[PBEsol] single Al adatom at a B-type step on Al(111) with 50% Co in the edge row, at every other site (remark: the same calculation in r2SCAN+rVV10 missed its lab check on barriers; the adatom is metastable, as it's lower once it enters or rearranges the surface; the adatom is partly embedded, or the surface buckles under it; the clean slab's structure differs between functionals; the added element's arrangement is assumed): diffusion barrier for hopping along the lower step edge = 0.898 eV
[RPBE] single Mg adatom at a square-microfacet (A-type) step on the Ti(0001) surface (remark: the same calculation in r2SCAN+rVV10 missed its lab check on barriers): diffusion barrier for hopping along the lower step edge = 0.139 eV, descent saddle-point energy for the hop mechanism, relative to the upper-edge adsorption site = 0.708 eV, energy barrier for an adatom at the upper step edge to descend by exchange with a step-edge atom = 0.880 eV